Calculated properties

At the r2SCAN+rVV10 level, the reaction S-S + H2O → S-OH + H-S of one molecule with one S-S bond in glassy GeS2 (at one 2.02 Å bond picked as typical, with the attacked S bonded to 1 S and 1 Ge, and the leaving S to 1 S and 1 Ge at an angle of 105° to the bond, with the molecule beside it, before it reacts) (remark: a learned potential made the glass) shows a distance from the attacked S to the leaving S of 2.02 Å, a distance from the attacked S to the molecule's O of 4.57 Å, a distance from the molecule's O to the transferred H of 0.97 Å and a distance from the leaving S to the transferred H of 4.69 Å.